crystal & space group & functional & result \\
\hline
ordered MgI0.5Br1.5 & P-3m1 & r²SCAN+rVV10 & electron effective mass 0.30 electron masses \\
PuOs2 & Fd-3m & DFT-r2SCAN & interband ε2 (0.5 eV) 101; interband ε2 (0.75 eV) 84; interband ε2 (1 eV) 60; interband ε2 (1.25 eV) 50; interband ε2 (1.5 eV) 48; interband ε2 (2 eV) 34 \\
Rb3La3ZrTe8 & R-3m & r²SCAN+rVV10 & nearest neighbours (Zr–Te) 2.97 Å; nearest neighbours (La–Te) 3.21 Å; nearest neighbours (Rb–Te) 3.62 Å \\
La6SnSe3S2 & C2/m & r²SCAN+rVV10 & field gradient Vzz (Sn) -1.18 ×10²¹ V/m²; field gradient's asymmetry (Sn) 0.42; field gradient Vzz (S) -0.70 ×10²¹ V/m²; field gradient's asymmetry (S) 0.29; quadrupole coupling size (S) 1.18 MHz; highest NQR line (S) 0.597 MHz \\